Computed values

crystal, space group, theory, result
trigonal CaO₆WZr, "P3̄1c, no. 163", r2SCAN, average Bader volume of Ca 12.5 Å^3; average Bader volume of Zr 10.2 Å^3; average Bader volume of W 8.6 Å^3; average Bader volume of O 15.0 Å^3
tetragonal AuLa₄Zn₃, "P4/mmm, no. 123", r2SCAN, Fermi-level density of states 0.90 per eV per atom
orthorhombic IrNi₂Sr, "Pmmn, no. 59", r2SCAN, reflectivity at 450 nm 51 %; reflectivity at 550 nm 54 %; reflectivity at 633 nm 56 %; reflectivity at 650 nm 56 %
rhombohedral K₂O₁₂ThW₃, "R3̄m, no. 166", r2SCAN + spin-orbit coupling, spin-orbit-induced spin splitting in the valence band 0.00 meV; spin-splitting coefficient α_VB 0.00 eV Å; conduction band spin-splitting energy 0.00 meV; conduction-band spin-splitting coefficient α 0.00 eV Å